IrSe2 [Pa-3]
functional: revTPSS
density of states within about 0.4 eV of the Fermi energy: 0.718 states/eV per atom

Ti2NbVO8 [P2/m]
functional: rMS-RPBEl
density of states within about 0.4 eV of the Fermi energy: 0.214 states/eV per atom
spin polarization P close to the Fermi level: 68.30 %
largest local spin magnetic moment μ_spin: 1.649 μ_B

V6MnCo [Cmmm], +1.5% biaxial strain in the (010) plane
functional: HSE
density of states within about 0.4 eV of the Fermi energy: 0.664 states/eV per atom
energy difference ΔE with respect to the unstrained lattice: 8.181 meV/atom
direction-averaged in-plane stress σip (positive for tension): 6.966 GPa

Ti4PtNiAl6 [Imm2]
functional: r²SCAN
density of states within about 0.4 eV of the Fermi energy: 0.658 states/eV per atom

Zr4Ta4SiGe3 [Pm]
functional: GGA-PBEsol
density of states within about 0.4 eV of the Fermi energy: 0.550 states/eV per atom
G_VRH: 93.52 GPa
E_VRH: 236.8 GPa
Voigt-Reuss-Hill Poisson ratio ν_VRH: 0.266
polycrystalline longitudinal sound velocity: 5.335 km/s
isotropic aggregate VS: 3.013 km/s

TaW4MoAs6 [P3m1]
functional: r²SCAN
density of states within about 0.4 eV of the Fermi energy: 0.957 states/eV per atom

HfScIr2 [Fm-3m]
functional: r²SCAN+rVV10
density of states within about 0.4 eV of the Fermi energy: 0.674 states/eV per atom

W2O5 [C2/c], -3% biaxial strain in the (001) plane
functional: BLYP
density of states within about 0.4 eV of the Fermi energy: 0.328 states/eV per atom